[DFT (r2SCAN)] orthorhombic Ba2Ag3PdZn4 (C222): Debye temperature (elastic) = 170.3 K
[DFT-LDA] tetragonal MgHgPbSiP4 (I-4): Debye temperature (elastic) = 277.4 K
[DFT (r2SCAN)] Ca2LaInSe3S (Pm): Debye temperature (elastic) = 252.0 K
[SevenNet-0 (machine-learned potential)] orthorhombic MgRh2In (Cmcm): Debye temperature (elastic) = 299.1 K
[DFT (PBEsol)] monoclinic Ca2ScBiO6 (P2_1/c): Debye temperature (elastic) = 522.6 K
[PET-OMat-S (machine-learned potential)] Co4PdPt4Ni4 (I4/m): Debye temperature (elastic) = 350.9 K
[DFT (PBEsol)] monoclinic BaCuSn (C2/m): Debye temperature (elastic) = 164.8 K
[DFT (PBEsol)] rhombohedral YSc2N (R-3m): Debye temperature (elastic) = 370.2 K
[SevenNet-l3i5 (machine-learned potential)] Y6AsBi5 (C2/m): Debye temperature (elastic) = 187.8 K
[DFT (PBEsol)] rhombohedral K2O6IBr (R3m): Debye temperature (elastic) = 257.7 K
[DFT (PBEsol)] trigonal ordered AlAs0.25Sb0.75 (P3m1): Debye temperature (elastic) = 294.6 K
[DFT (PBEsol)] orthorhombic Rh3CuZn2 (Cmmm): Debye temperature (elastic) = 369.4 K